Calculated properties

Calculations on the (11-20) surface of Ga3PSb2 (P3m1) (8.3 Å film) with r²SCAN yield an E_vac − E_VBM of 4.94 eV.
With TASK, we obtain for disodium peroxide (110) (Cmce) (6.4 Å slab) an E_vac − E_VBM of 2.94 eV.